With PET-OMat-S (machine-learned potential), we obtain for substitutional Hf on the Y site (site 2 of 2) in Y2TaNbO8 (C2) (site fraction 1/4) an energy of substitution of 1.4 eV.
With MACE-MPA-0 (machine-learned potential), we obtain for substitutional Zr on the Ti site in TiMo (Pm-3m) (site fraction 1/16) an energy of substitution of 0.5 eV.
With MACE-MPA-0 (machine-learned potential), we obtain for substitutional Au on the Ni site in half-Heusler NiZnSb (site fraction 1/8) an energy of substitution of 0.5 eV.
Calculations on substitutional Sr on the K site (14-fold site) in K3Au3Sb2 (R-3m) (site fraction 1/12) with MACE-MPA-0 (machine-learned potential) yield an energy of substitution of -0.7 eV.
Calculations on substitutional Si on the Al site (next to 8 Al and 4 Mo) in NbMoAl6 (P4/mmm) (site fraction 1/24) with r2SCAN (remark: doubtful: it includes the strain energy of another functional's geometry) yield an energy of substitution of 0.6 eV.
Calculations on substitutional Ru on the Pd site (next to 12 Pd) in PtPd2 (P-3m1) (site fraction 1/16) with r²SCAN+rVV10 (remark: doubtful: it includes the strain energy of another functional's geometry) yield an energy of substitution of 0.6 eV.
With PBE+D3, we obtain for substitutional Bi on the Se site in CdHgSeTe (R3m) (site fraction 1/7) (remark: doubtful: it includes the strain energy of another functional's geometry) an energy of substitution of 1.9 eV.
With PBEsol, we obtain for substitutional C on the As site (site 2 of 4) in Ga3Al2As4Sb (Cm) (site fraction 1/12) an energy of substitution of 2.3 eV.